Task: estimate the PBEsol ΔSCF on r2SCAN+rVV10 geometries result for a surface Ag atom (bonded to 9 Ag; level with the surface's top heavy atom; one of 16 alike) of pristine silver (111) substrate.
Answer: Ag 3d5/2 binding energy (referenced to the Fermi level, calibrated to one measured line) 368.13 eV and Ag 3d5/2 chemical shift referenced to the substrate's own Ag 3d5/2 line -0.18 eV